Calculations on one impact of a neutral 25 eV Ar atom on pristine monoclinic HfO2(-111) (incident along the normal, aimed at a point 0.1 Å from the highest atom, which is O, on a line that passes 0.10 Å from O at the top and 1.82 Å from Hf 0.9 Å below the top, slab at 0 K, at the moment of the greatest force on the projectile) with RPBE on r2SCAN geometries (remark: not checked against measurements; one trajectory, not a mean) yield a potential energy with respect to the substrate at rest and the projectile at infinite separation of 10.36 eV.
Calculations on one impact of a neutral 42 eV Ar atom on (0001) facet of a graphite crystal (incident along the normal, aimed at a point 0.1 Å from the highest C atom, on a line that passes 0.10 Å from C at the top and 1.36 Å from C at the top, slab at 0 K, at the moment of the greatest force on the projectile) with RPBE on r2SCAN geometries (remark: not checked against measurements; one trajectory, not a mean) yield a potential energy with respect to the substrate at rest and the projectile at infinite separation of 20.60 eV.
Calculations on one impact of a neutral 6.8 eV Xe atom on Pt(111) without adsorbates (45° off-normal incidence, aimed along a line 0.89 Å from one top-layer Pt atom and 1.11 Å from another, substrate temperature 0 K, at the instant of maximum force on the projectile) with RPBE on r2SCAN geometries (remark: not checked against measurements; one trajectory, not a mean) yield a potential energy with respect to the substrate at rest and the projectile at infinite separation of 4.17 eV.
Calculations on one impact of a neutral 15 eV Ar atom on amorphous SiO2 with 1.4 free OH per nm² (incident along the normal, aimed at a point 0.1 Å from the middle of the widest gap between the top atoms, on a line that passes 0.78 Å from O 3.4 Å below the top and 1.48 Å from Si 3.7 Å below the top, slab at 0 K, at the moment of the greatest force on the projectile) with r2SCAN+rVV10 on r2SCAN geometries (remark: not checked against measurements; one trajectory, not a mean; a learned potential made the glass) yield a potential energy with respect to the substrate at rest and the projectile at infinite separation of 5.17 eV.
With r2SCAN+rVV10 on r2SCAN geometries, we obtain for one impact of a neutral 25 eV He atom on W(100) without adsorbates (incident along the normal, on a line that passes 1.36 Å from W at the top and 1.23 Å from W 1.5 Å below the top, slab at 0 K, at the moment of the greatest force on the projectile) (remark: not checked against measurements; one trajectory, not a mean) a potential energy with respect to the substrate at rest and the projectile at infinite separation of 15.96 eV.
Calculations on one impact of a neutral 25 eV Ar atom on rearranged form of amorphous Si3N4 with NH2 and NH (incident along the normal, aimed at a point 0.1 Å from the middle of the widest gap between the top atoms, on a line that passes 1.87 Å from H 2.1 Å below the top and 0.54 Å from N 3.1 Å below the top, slab at 0 K, at the moment of the greatest force on the projectile) with r2SCAN+rVV10 on r2SCAN geometries (remark: not checked against measurements; one trajectory, not a mean; a learned potential made the glass) yield a potential energy with respect to the substrate at rest and the projectile at infinite separation of 9.12 eV.
Calculations on one impact of a neutral 25 eV F atom on Mo(110) without adsorbates (incident along the normal, on a line that passes 0.87 Å from Mo at the top and 0.84 Å from Mo 2.1 Å below the top, slab at 0 K, at the moment of the greatest force on the projectile) with RPBE on r2SCAN geometries (remark: not checked against measurements; one trajectory, not a mean) yield a potential energy with respect to the substrate at rest and the projectile at infinite separation of 11.48 eV.
Calculations on one impact of a neutral 35 eV Ar atom on Br-passivated 2×1 Si(100) surface with each dimer atom capped by a single Br (incident along the normal, aimed at a point 0.1 Å from the highest Si atom, on a line that passes 0.77 Å from Br 2.1 Å above the top and 0.10 Å from Si at the top, slab at 0 K, at the moment of the greatest force on the projectile) with r2SCAN+rVV10 on r2SCAN geometries (remark: not checked against measurements; one trajectory, not a mean) yield a potential energy with respect to the substrate at rest and the projectile at infinite separation of 19.20 eV.
With RPBE on r2SCAN geometries, we obtain for one impact of a neutral 75 eV Ar atom on Cu(111) without adsorbates (normally incident on a substrate at 0 K, aimed 0.1 Å off the outermost copper atom, along a line 0.10 Å from top-layer copper and 1.36 Å from copper 2.1 Å beneath the top, when the projectile experiences its largest force) (remark: not checked against measurements; the pseudopotentials make the closest collision's repulsion too high; one trajectory, not a mean) a potential energy with respect to the substrate at rest and the projectile at infinite separation of 47.78 eV.
Calculations on one impact of a neutral 25 eV Ar atom on p(2×2) buckled-dimer model of the bare Si0.5Ge0.5(100) surface (incident along the normal, on a line that passes 0.80 Å from Ge at the top and 1.81 Å from Ge 1.5 Å below the top, slab at 0 K, at the moment of the greatest force on the projectile) with r2SCAN+rVV10 on r2SCAN geometries (remark: not checked against measurements; one trajectory, not a mean) yield a potential energy with respect to the substrate at rest and the projectile at infinite separation of 11.56 eV.
With r2SCAN+rVV10 on r2SCAN geometries, we obtain for one impact of a neutral 25 eV Ar atom on bare Ru(0001) (incident along the normal, aimed at a point 0.1 Å from the middle of the widest gap between the top atoms, on a line that passes 1.46 Å from Ru at the top and 1.58 Å from Ru at the top, slab at 0 K, at the moment of the greatest force on the projectile) (remark: not checked against measurements; one trajectory, not a mean) a potential energy with respect to the substrate at rest and the projectile at infinite separation of 14.58 eV.
Calculations on one impact of a neutral 15 eV Ar atom on single MoS2 sheet (incident along the normal, aimed at a point 0.1 Å from the highest atom, which is S, on a line that passes 0.10 Å from S at the top and 1.73 Å from Mo 1.6 Å below the top, slab at 0 K, at the moment of the greatest force on the projectile) with PBEsol on r2SCAN geometries (remark: not checked against measurements; one trajectory, not a mean) yield a potential energy with respect to the substrate at rest and the projectile at infinite separation of 7.00 eV.